DFT results

Within DFT-PBEsol, a (010) slab of barium magnesium tetrafluoride (slab thickness of about 7 Å) is found to have an electron affinity (EA) of 1.60 eV.
AlZn3Sc2 [P63/mmc, No. 194] was studied in DFT-r2SCAN, where its electronic density of states near the Fermi level (within about 0.4 eV) equals 0.697 states/eV per atom.
Within r²SCAN+D3(BJ)-ATM, the (100) CuLuO3 surface [Pnma, No. 62] (12.2 Å thick) is found to have a theoretical electronic band gap of 0.44 eV.
the (001) CrTa2 surface [I4/mmm, No. 139] (19.3 Å thick) was studied in HISS, where its theoretical electronic band gap equals 0.00 eV.
The point defect v_N[0] (site 8 of 8) in ZnN6 [C2, No. 5] (supercell of 42 atoms) was studied in SCAN+rVV10, where its net magnetic moment of the simulation cell (spin only) equals 0.999 μ_B and its max. atomic spin moment ms equals 0.294 μ_B.
A neutral Fe vacancy in Ba2FeNbO6 [Fm-3m] (40-atom cell, from the pure elements) was studied in DFT-PBEsol (remark: not the ground state), where its E_f equals 5.09 eV.
BiAlS2 [R-3m, No. 166] was studied in DFT-HSE06 (remark: doubtful: it includes the strain energy of another functional's geometry), where its formation energy per atom equals -0.83 eV per atom.
The (110) surface of Mg2Sc2MnS6 [C2/m] (10.4 Å film) was studied in DFT-r2SCAN, where its electron affinity (EA) equals 3.83 eV.
PbAlPd [F-43m, No. 216] was studied in DFT-r2SCAN, where its V/N equals 21.2 A^3/atom.
Within DFT-HSE06, the (010) NiCa2C2 surface [P-3m1, No. 164] (6.6 Å thick) is found to have an electronic density of states near the Fermi level (within about 0.2 eV) of 0.339 states/eV per atom.
Zr7HfTi [P-6m2, No. 187] was studied in r²SCAN+rVV10, where its electronic density of states near the Fermi level (within about 0.4 eV) equals 0.935 states/eV per atom and its ΔE_mix vs. P6/mmm TiZr8 and P6/mmm TiHf8 equals -16.49 meV atom⁻¹.
H8Mn4P4SO19 [P1] was studied in DFT-HSE06 (remark: not the ground state), where its theoretical widest band gap in the vicinity of the Fermi level equals 2.518 eV, its theoretical occupied-unoccupied gap equals 2.518 eV and its max. atomic spin moment ms equals 3.557 μ_B.